The reaction Si-N + H2O → Si-OH + H-N of one molecule with one Si-N bond in amorphous-phase Si4O5N2 (at one 1.84 Å bond picked for a low transition state and for a low product, with the attacked Si bonded to 3 O and 1 N, and the leaving N to 3 Si at angles of 110° and 142° to the bond) was studied in r2SCAN+rVV10 (remark: this method missed its lab check on reaction energies; a learned potential made the glass), where its free energy of reaction (each gas at 1 bar, 25 °C) equals -1.95 eV, its free energy of reaction (each gas at 1 bar, 400 °C) equals -1.30 eV and its free energy of reaction (each gas at 1 bar, 900 °C) equals -0.47 eV.

Within r2SCAN-D4/SMD//B3LYP-D4, the aqueous cleavage of the Al-F bond of [AlF(H2O)4-F]⁺ by F⁻ (3 further explicit waters, etchant at 1 mol/L, a path on which the metal first binds the new group) (remark: this method missed its lab check; the change with temperature is unreliable; ωB97M-V's barriers on metals are below measured ones) is found to have a log10 of the Eyring rate per bond in s⁻¹ (80 °C, 1 mol/L of etchant) of 4.1.

Within r2SCAN meta-GGA, an O vacancy holding one H in amorphous In-Ga oxide (In:Ga = 2:1) (one H–Ga bond (1.72 Å) and one H–In bond (2.01 Å), first O neighbour of H at 2.48 Å, defect in the +1 charge state) (remark: a learned potential made the glass; this method's wavenumbers just missed their lab check) is found to have a highest harmonic wavenumber of H of 1409 cm-1 and a Bader charge of H of -0.47 e.

Within PBE0-D3(BJ)//ωB97X-D3(BJ), the gas-phase ion-pair formation e⁻ + ZrCl2(OtBu) → ZrCl(OtBu)⁺ + Cl⁻ + e⁻ (remark: not checked against measurements) is found to have a thermochemical threshold energy at 0 K of 8.05 eV.

Within LAK on r2SCAN geometries, an O atom (bonded to 4 Zn; 3.16 Å from the defect) at interstitial H (charge -1; as a hydroxyl; nearest metals Zn at 2.5 Å, Ga at 2.6 Å, Zn at 2.6 Å, Ga at 2.8 Å and In at 2.8 Å) in a-InGaZnO4 cooled at a rate of 270 × 10¹² K/s (remark: such values missed their lab check; a learned potential made the glass; it may ionize in a larger cell; metals trap two of the electrons, and in HSE06 such forms are almost never as stable as charge +1) is found to have a quadrupole coupling C_Q of ¹⁷O of -2.43 MHz.

The reaction Al* + Hacnac(g) → Al(acnac)* + H* (on O) (acnac = 4-iminopent-2-en-2-olate) at a top Al atom (originally bonded to 3 O) on clean amorphous Al2O3 surface (in-plane supercell area: 1.11 nm2) was studied in rev-vdW-DF2//r2SCAN+rVV10 (remark: not checked against measurements; one patch of a glass that a learned potential made), where its reaction energy of the ligand's uptake equals -2.37 eV.

A surface O atom (bonded to H and Si, and to Al of the adsorbate; donating an H bond to O; 0.2 Å below the adsorbate-free surface's top heavy atom) beside the adsorbed product of the step O-AlMe2* + O3 → O-AlMe(CH2-OOOH)* (earlier: AlMe3 monomer binds at O-H and loses Me as CH4) on α-cristobalite SiO2(101) slab with single (Q3) silanols at a coverage of 4.9 nm⁻² (adsorbed at an areal density of 0.61/nm²) was studied in HSE06 ΔSCF on r2SCAN+rVV10 geometries (remark: its lab check passed, but had no case like this; the product may have lower forms), where its core-level O 1s binding energy (from the vacuum level of the adsorbate-free surface, calibrated to one measured line) equals 539.82 eV and its core-level O 1s binding-energy shift (relative to the substrate's own line) equals 1.86 eV.

an N dangling bond (backed by two Si) near the interface of Si3N4 on Si(001) (3.1 Å into the amorphous Si3N4 from interface 1, total charge 0, reaction: N• + H2 → N-H + H) was studied in r2SCAN meta-GGA (remark: one path at one site in one model; the reactants have a lower arrangement; the products have a lower arrangement; only H's modes are counted; not checked against measurements), where its zero-point correction to the forward barrier (with hydrogen) equals -0.148 eV, its zero-point correction to the forward barrier (with deuterium) equals -0.105 eV, its zero-point correction to the reverse barrier (with hydrogen) equals -0.092 eV, its zero-point correction to the reverse barrier (with deuterium) equals -0.065 eV, its zero-point correction to the reaction energy (with hydrogen) equals -0.056 eV and its zero-point correction to the reaction energy (with deuterium) equals -0.040 eV.

splitting of adsorbed cyclo[CH(SiI2)CHCHCHCH] into adsorbed Cp and adsorbed SiI2 on the Si-terminated (110) facet of Mo3Si was studied in harmonic transition-state theory on optB88-vdW//rev-vdW-DF2 (remark: the same calculation in rev-vdW-DF2 missed its lab check on barriers; the barrier may be too low, as DFT didn't follow the whole path; the barrier may be far too high, as the path may not begin at the reactant's lowest pose), where its log10 of the forward rate constant in s⁻¹ (200 °C) equals 3.0, its log10 of the forward rate constant in s⁻¹ (300 °C) equals 4.9, its log10 of the forward rate constant in s⁻¹ (400 °C) equals 6.2 and its log10 of the backward rate constant in s⁻¹ (300 °C, per site at unit coverages) equals 4.9.

Within r2SCAN-D4//ωB97X-D3(BJ), the gas-phase dissociative ionization e⁻ + InMe(OtBu) → In(OtBu) + CH3⁺ + 2 e⁻ (remark: not checked against measurements) is found to have a thermochemical threshold energy at 0 K of 10.81 eV.

a doubly H-occupied O vacancy in amorphous indium gallium zinc oxide (In:Ga:Zn = 1:1:4) was studied in HSE06 (relaxed in HSE06) (remark: a learned potential made the glass; not checked against measurements), where its standard deviation over sites of the reaction energy per H of filling the vacancy from H2 gas (charge 0 when empty and 0 when filled, Fermi level at the conduction band minimum) equals 0.22 eV and its standard deviation over sites of the reaction energy per H of filling the vacancy from H2 gas (charge +2 when empty and 0 when filled, Fermi level at the conduction band minimum) equals 0.18 eV.

Within r2SCAN+rVV10, the reaction O-H* + HfCl4 → O-HfCl3* + HCl on Cu2O(100) with a bridging OH density of 5.6 nm⁻², as a model of the native oxide on Cu (1.43 nm² periodic slab model) is found to have a H-Cl distance at the transition state (a bond that the reaction forms) of 1.33 Å, a Hf-O distance at the transition state (a bond that the reaction forms) of 2.01 Å, a O-H distance at the transition state (a bond that the reaction breaks) of 1.74 Å, a Hf-Cl distance at the transition state (a bond that the reaction breaks) of 2.76 Å and a lower bound on the transition state's imaginary frequency of 202 cm-1.

Pca2₁ Hf0.5Zr0.5O2 with 12.5% Sn on the cation sites (relaxed lattice parameters and positions (zero stress), one Hf14Zr14Sn4O64 SQS, no configurational averaging) was studied in r2SCAN+rVV10, where its effective coordination number of Sn equals 6.4, its mean bond length of Sn equals 2.109 Å, its effective coordination number of Hf equals 6.7, its mean bond length of Hf equals 2.131 Å, its effective coordination number of Zr equals 6.7 and its mean bond length of Zr equals 2.145 Å.

Within r2SCAN+rVV10, the reaction O-H* + MoCl5 → O-MoCl4* + HCl at a full inhibitor layer of bis(dimethylamino)dimethylsilane (bound by SiMe2(NMe2)2 + H* → SiC4H12N* + C2H7N; 1.7 per nm²), less one molecule per cell, on amorphous HfO2 with 6.7 OH per 100 Å² of surface (1.19 nm² periodic slab model) (remark: an unconfirmed saddle; one patch of a glass that a learned potential made) is found to have a Bader charge of the reacting Mo atom at the transition state of 2.21 e.

Within HSE06 on r2SCAN geometries, a Zn atom (bonded to 5 O; 3.88 Å from the defect) at an O vacancy (charge +2; the missing O was bonded to 1 In, 1 Ga and 2 Zn; nearest metals Zn at 2.3 Å, Zn at 2.3 Å, Ga at 2.9 Å, Ga at 3.2 Å and In at 3.7 Å) in amorphous In-Ga-Zn-O (In:Ga:Zn = 4:2:3) (remark: such values missed their lab check; a learned potential made the glass; includes a lasting rearrangement of the glass) is found to have a quadrupole coupling C_Q of ⁶⁷Zn of 7.3 MHz.

The ligand transfer F* + AlH(CH3)2 → H* + AlF(CH3)2, which hands H to a top Zn atom (originally bonded to 4 F and 1 O) on surface-fluorinated wurtzite ZnO(10-10), θ(F) = 11.9 nm⁻² (in-plane supercell area: 1.34 nm2) was studied in r2SCAN+rVV10 (remark: not checked against measurements; the surface is metastable, as it has a lower form), where its adsorption energy before reaction (negative if bound) equals -2.11 eV, its reaction energy (from the separated reactants to the separated products) equals -0.71 eV, its reaction energy (from the separated reactants to the adsorbed products, before desorption) equals -2.73 eV, its desorption energy of the gaseous product equals 2.02 eV and its reaction energy (from the separated reactants to the separated products, in the surface's lowest form found) equals -0.85 eV.